DFT results

Calculations on a zinc dopant on a silicon site in 3C-silicon carbide (total magnetic moment 2 μB for q = 0 and 1 μB for q = -1) with HISS (remark: such values missed their lab check) yield a ΔE_rel at q = 0, initial geometry q = -1 of 0.39 eV, a Huang–Rhys factor on the q = 0 potential energy surface, starting from the q = -1 structure of 7.8, a ħΩ (charge 0, 0/-1 configuration coordinate) of 43 meV, a ΔE_rel at q = -1, initial geometry q = 0 of 0.45 eV, a Huang–Rhys factor on the q = -1 potential energy surface, starting from the q = 0 structure of 7.9 and a ħΩ (charge -1, 0/-1 configuration coordinate) of 51 meV.
With DFT-HSE06, we obtain for a pair made of substitutional antimony and substitutional carbon in silicon (total magnetic moment 1 μB for q = 0 and 0 μB for q = -1) (remark: such values missed their lab check) a ΔE_rel at q = 0, initial geometry q = -1 of 0.21 eV, a Huang–Rhys factor on the q = 0 potential energy surface, starting from the q = -1 structure of 8.5, a ħΩ (charge 0, 0/-1 configuration coordinate) of 24 meV, a ΔE_rel at q = -1, initial geometry q = 0 of 0.18 eV, a Huang–Rhys factor on the q = -1 potential energy surface, starting from the q = 0 structure of 6.6 and a ħΩ (charge -1, 0/-1 configuration coordinate) of 27 meV.
Calculations on Ga on Al's site next to a vacancy of N in wurtzite AlN in P63mc (net spin 1 μB at charge 0 and 0 μB at charge -1, in a metastable form at charge 0) with DFT-r2SCAN (remark: a lower electronic state was found; such values missed their lab check) yield a ΔE_rel at q = 0, initial geometry q = -1 of 0.78 eV, a Huang–Rhys factor on the q = 0 potential energy surface, starting from the q = -1 structure of 15, a ħΩ (charge 0, 0/-1 configuration coordinate) of 45 meV, a ΔE_rel at q = -1, initial geometry q = 0 of 0.76 eV, a Huang–Rhys factor on the q = -1 potential energy surface, starting from the q = 0 structure of 14 and a ħΩ (charge -1, 0/-1 configuration coordinate) of 46 meV.
With HISS, we obtain for interstitial tungsten in m-hafnium oxide (total magnetic moment 0 μB for q = 0 and 1 μB for q = -1) (remark: the spin is unsure; a lower electronic state was found; from an extrapolated curve; such values missed their lab check) a ΔE_rel at q = -1, initial geometry q = 0 of 1.69 eV and a Huang–Rhys factor on the q = -1 potential energy surface, starting from the q = 0 structure of 64.